First-principles data

Ca2ScRuO6 (calcium scandium ruthenium oxide) in #14; r2SCAN; formation energy -2.77 eV/atom
BaMn2O4 (barium manganese oxide) in #11; r2SCAN+U; phonon frequency with the largest IR intensity 461 cm-1; IR intensity of the strongest mode 2028 km/mol per formula unit; total IR intensity per unit volume 50.17 km/mol per Å³; relative contribution of the strongest band to the total infrared intensity 41 %; maximum phonon frequency ω_max at the Gamma point (no NAC) 635 cm-1
barium disilicate in #64; HSE06; calculated bandgap energy 5.90 eV
K2SiN2 in Ibam, temperature: 300, mass of: K, mass: 7.0; Boltzmann equation in r2SCAN, with K's mass set to 7; wave-like tunneling fraction of the lattice thermal conductivity at 300 K from the Boltzmann transport equation in r2SCAN with the mass of one element altered 6.81 %; four-phonon contribution to the total scattering rate of heat-carrying phonons at 300 K with one element's mass modified (BTE, r2SCAN) 12.0 %; Λ_50 at 300 K (phonon BTE, r2SCAN, mass of one element changed) 13.5 nm; lattice thermal conductivity along the a axis at 300 K from the Boltzmann transport equation in r2SCAN with the atomic mass of one element changed 2.51 W/(m·K); phonon thermal conductivity along the b axis at T = 300 K from r²SCAN Boltzmann transport calculations with the mass of one atomic species modified 2.48 W/(m·K); r²SCAN Boltzmann transport lattice thermal conductivity κ_lat along c at 300 K with an artificial mass for one element 17.23 W/(m·K)